Task: estimate the PBEsol ΔSCF on r2SCAN+rVV10 geometries result for a surface Ir atom (bonded to 2 H, O and 9 Ir, and to C of the adsorbate; 0.9 Å below the adsorbate-free surface's top heavy atom) beside reacted Ta(NMe2)5 (split into C10H28N5Ta (on Ir and O) and 2 × H (on Ir)) on (111) surface of iridium with 25% of its fcc hollows occupied by oxygen in a 2×2 superstructure (coverage 0.98 per nm²) (remark: its lab check passed, but had no case like this; other products may be lower).
Answer: binding energy of the Ir 4f7/2 photoemission line (zero at the Fermi level, calibrated using one measured line) 60.78 eV and ΔBE(Ir 4f7/2) vs. the substrate peak -0.02 eV